HSEsol gives BiBr$_6$Fr$_2$Na (#225) a total magnetic moment per atom of 0.00 μ_B/atom.

r²SCAN+rVV10 predicts that HgBeTe2 (I-42d) has a total magnetic moment per atom of 0.00 μ_B/atom.